DFT results

HISS run on LaHfNbN3 (P21/m), neutral vacant Nb site (VNb), 24 atoms/cell finished: electronic density of states near the Fermi level (within about 0.4 eV) = 0.156 states/eV per atom
MS-B86bl run on TaVAl (Imma), neutral Ta-on-V antisite, 36-atom cell finished: electronic density of states near the Fermi level (within about 0.4 eV) = 0.772 states/eV per atom